{"formula": "barium calcium tungstate", "sg": "I4/m", "xc": "DFT-r2SCAN", "shear modulus (Hill average) [GPa]": 54.30, "Young's modulus (Hill average) [GPa]": 142.2, "elastic constant C11 [GPa]": 205.0, "elastic constant C12 [GPa]": 84.67, "elastic constant C13 [GPa]": 75.00}
{"formula": "CsNbOBrCl3", "sg": "P1", "xc": "PET-OMAD-S (machine-learned potential)", "shear modulus (Hill average) [GPa]": 6.50, "Young's modulus (Hill average) [GPa]": 15.71, "Poisson's ratio (Hill average)": 0.208, "longitudinal speed of sound in a polycrystal [km/s]": 2.224, "transverse speed of sound in a polycrystal [km/s]": 1.350, "elastic Debye temperature [K]": 145.4}
{"formula": "Nb5MoCN5", "sg": "P3m1", "xc": "PET-OMat-S (machine-learned potential)", "shear modulus (Hill average) [GPa]": 187.1, "Young's modulus (Hill average) [GPa]": 467.0, "elastic constant C11 [GPa]": 538.3, "elastic constant C12 [GPa]": 176.7, "elastic constant C13 [GPa]": 169.4, "elastic constant C33 [GPa]": 692.0}
{"formula": "NaZnTeH", "sg": "R3̄m", "xc": "PET-OMat-S+D3(BJ) (machine-learned potential)", "shear modulus (Hill average) [GPa]": 16.88, "Young's modulus (Hill average) [GPa]": 42.37, "elastic constant C11 [GPa]": 63.46, "elastic constant C12 [GPa]": 21.02, "elastic constant C13 [GPa]": 17.34, "elastic constant C33 [GPa]": 34.37}